Simulation summary

compound, functional, remark, specific resistance [fΩ m²], mean electron reflection probability [%], Landauer conductance per area [×10¹⁵ S/m²]
(332)[1-10] symmetric tilt grain boundary in C11b MoSi2, r2SCAN + Landauer transport, "this method missed its lab check on pure metals' clean boundaries; sensitive to the cell, as the crystal has few channels", 16.7, 66.4, 0.03972
the (11-24)[1-100] symmetric tilt grain boundary in hcp Zr, r2SCAN + Landauer transport, this method missed its lab check; a lower structure may exist; may depend on the cell's size; the boundary changed form in its last relaxation, 5.27, 74.6, 0.1414